Q: What does PBEsol on rescaled r²SCAN geometries give for the W-H pair (W on Mo's site and interstitial H) in Mo (Im-3m) (108-site supercell, 4.80 Å apart, sharing no host neighbours, H beside 4 Mo) (remark: not checked against measurements)?
A: The Eb (positive if bound) is 0.001 eV.

Task: estimate the r2SCAN result for the C-F pair, with C interstitial and F substituting off-center for Ru, in ruthenium (P6₃/mmc) (96-site supercell, 3.54 Å apart, sharing no host neighbours, C beside 6 Ru, F beside 3 Ru) (remark: not checked against measurements; may include binding to the vacancy beside F; the interaction reaches far, so further shells and periodic images may matter).
Answer: Eb (positive if bound) 0.313 eV